gaseous Ge(SH)3, name: tris(sulfanyl)germanium by PBE0-D3(BJ)//ωB97X-D3(BJ) (remark: not checked against measurements) → IP_vert 7.99 eV, adiabatic IE 7.04 eV, vertical electron affinity (VEA) 1.94 eV, EA_adiab 2.74 eV, vertical detachment energy (VDE) of the anion 3.41 eV
gaseous ReO2Cl3, name: trichlorodioxorhenium by r²SCAN-D4//ωB97X-D3(BJ) (remark: not checked against measurements) → IP_vert 10.58 eV, adiabatic IE 10.23 eV, vertical electron affinity (VEA) 3.20 eV, EA_adiab 3.64 eV, vertical detachment energy (VDE) of the anion 3.90 eV
gaseous InH(OtBu), name: (tert-butoxo)hydridoindium by r²SCAN-D4//ωB97X-D3(BJ) (remark: not checked against measurements) → IP_vert 7.58 eV, adiabatic IE 6.73 eV, vertical electron affinity (VEA) 1.23 eV, EA_adiab 1.74 eV, vertical detachment energy (VDE) of the anion 2.14 eV
gaseous SiH2(SMe), name: dihydrido(methanethiolato)silicon by CCSD(T)//ωB97X-D3(BJ) (remark: not checked against measurements) → IP_vert 7.77 eV, adiabatic IE 6.95 eV, vertical electron affinity (VEA) 0.96 eV, EA_adiab 1.69 eV, vertical detachment energy (VDE) of the anion 2.39 eV
gaseous SiH3Ph, name: phenylsilane by r²SCAN-D4//ωB97X-D3(BJ) (remark: not checked against measurements) → IP_vert 9.08 eV, adiabatic IE 8.86 eV
gaseous IrHCl3, name: trichlorohydridoiridium by r²SCAN-D4//ωB97X-D3(BJ) (remark: not checked against measurements) → IP_vert 9.17 eV, adiabatic IE 8.95 eV, vertical electron affinity (VEA) 2.81 eV, EA_adiab 3.14 eV, vertical detachment energy (VDE) of the anion 3.35 eV
gaseous Ta(OH)4, name: tetrahydroxotantalum by B2GP-PLYP-D3(BJ)//ωB97X-D3(BJ) (remark: not checked against measurements) → IP_vert 6.76 eV, adiabatic IE 5.09 eV, EA_adiab 0.75 eV, vertical detachment energy (VDE) of the anion 1.35 eV
gaseous SnEtCl, name: chloro(ethyl)tin by PBE0-D3(BJ)//ωB97X-D3(BJ) (remark: not checked against measurements) → IP_vert 8.34 eV, adiabatic IE 7.98 eV, vertical electron affinity (VEA) 1.09 eV, EA_adiab 1.27 eV, vertical detachment energy (VDE) of the anion 1.34 eV
gaseous Hf(vinyl)(OMe)3, name: trimethoxo(vinyl)hafnium by B2GP-PLYP-D3(BJ)//ωB97X-D3(BJ) (remark: not checked against measurements) → IP_vert 9.20 eV, adiabatic IE 8.13 eV
gaseous NiOCl, name: chlorooxonickel by CCSD(T)//ωB97X-D3(BJ) (remark: not checked against measurements) → IP_vert 11.28 eV, vertical electron affinity (VEA) 3.35 eV, EA_adiab 3.33 eV, vertical detachment energy (VDE) of the anion 3.61 eV
gaseous NHF2, name: difluoroamine by PBE0-D3(BJ)//ωB97X-D3(BJ) → IP_vert 12.11 eV
gaseous RhCp(cod), name: (1,5-cyclooctadiene)(cyclopentadienyl)rhodium by ωB97M-V//ωB97X-D3(BJ) (remark: not checked against measurements) → IP_vert 7.04 eV, adiabatic IE 6.50 eV